Computed values

Compound & Symmetry & Method & Result \\
\hline
RbBaTaS4 & Pnma, #62 & HSEsol & average volume per atom 29 Å3/atom \\
β-Li2TiO3 & C2/c & r²SCANh & calculated energy band gap 4.5 eV \\